At the HSE06 level, Mn3CuO4 (Fmmm) shows a DOS near EF (about ±0.4 eV) of 0.099 states/eV per atom, an electron spin polarization in an energy window around EF of -96.72 % and a max. atomic spin moment ms of 3.139 μB. At the MS1 level, Ba3NbTi2O9 (P-3m1) shows a DOS near EF (about ±0.4 eV) of 0.205 states/eV per atom. At the r2SCAN level, Ti substituting for V in TaVGe (P-62m) (1 in 9) shows a DOS near EF (about ±0.4 eV) of 0.400 states/eV per atom, an electron spin polarization in an energy window around EF of 8.65 %, a net μ_spin per cell of 11.19 μB and a max. atomic spin moment ms of 1.395 μB. At the HSE06 level, a neutral Pd-on-Ag antisite defect (Pd_Ag) (site 1 of 3) in monoclinic Pd2Ag5 (C2/m, no. 12) (28-site supercell) shows a DOS near EF (about ±0.4 eV) of 0.211 states/eV per atom. According to HISS, a Bi-for-Te substitution (Bi_Te) (4-fold site) in triclinic SnAsTe3 (P-1, no. 2) (1/18 substitution) (remark: doubtful: the cells may differ in a second way, such as a distortion that only some of them made, so their differences needn't come from the stated change) has a DOS near EF (about ±0.4 eV) of 0.203 states/eV per atom. At the LAK level, a neutral Al-on-Ni antisite defect (Al_Ni) (site 2 of 3) in monoclinic Rh2Ni5Al7 (P2/m, no. 10) (28-site supercell) shows a DOS near EF (about ±0.4 eV) of 0.386 states/eV per atom. At the WC level, tetragonal Zr3Au (P4/mmm, no. 123) shows a DOS near EF (about ±0.4 eV) of 0.848 states/eV per atom. According to r²SCAN+SOC, Cd substituting for Al in Zr2InAl (P4/mmm) (1 in 8) has a DOS near EF (about ±0.4 eV) of 0.634 states/eV per atom. At the SCAN+rVV10 level, a neutral Cr-site vacancy (v_Cr) (14-fold site) in tetragonal V2Cr3 (I4/mmm, no. 139) (25-site supercell) shows a DOS near EF (about ±0.4 eV) of 0.874 states/eV per atom. According to LDA, orthorhombic Ir4Pb3Ge (Pmm2, no. 25) has a DOS near EF (about ±0.4 eV) of 0.438 states/eV per atom. At the HSE06 level, monoclinic Cr2In4SeS7 (Cm, no. 8) shows a DOS near EF (about ±0.4 eV) of 0.202 states/eV per atom, an electron spin polarization in an energy window around EF of 9.06 % and a max. atomic spin moment ms of 3.230 μB. At the r2SCAN level, AgScInAl (Pmmm) shows a DOS near EF (about ±0.4 eV) of 0.492 states/eV per atom. At the PBEsol level, a neutral Cu-site vacancy (V_Cu) (site 1 of 2) in rhombohedral SrNiCu2 (R3m, no. 160) (32-site supercell) shows a DOS near EF (about ±0.4 eV) of 0.541 states/eV per atom. According to PBEsol, Hf3Zr3NiBi2 (P31m) has a DOS near EF (about ±0.4 eV) of 0.736 states/eV per atom. According to HSE06, orthorhombic ZrPtNi2Pd2 (Imm2, no. 44) has a DOS near EF (about ±0.4 eV) of 0.524 states/eV per atom, a GH of 80.56 GPa, an aggregate Young's modulus Y (VRH) of 213.4 GPa, a highest Gamma-point phonon wavenumber of the calculated cell of 358.8 cm^-1, a Poisson's ratio (Hill) of 0.325 and a polycrystalline P-wave velocity of 5.110 km/s. According to mBEEF, a P-for-C substitution (P_C) (site 4 of 4) in orthorhombic Ti2TaNbC4 (Pmm2, no. 25) (1/16 substitution) has a DOS near EF (about ±0.4 eV) of 0.303 states/eV per atom.